La4SeO3 in Pm-3m; HSE (remark: doubtful: it includes the strain energy of another functional's geometry); energy of mixing from LaSe and LaO in the Fm-3m structure: 353.8 meV/atom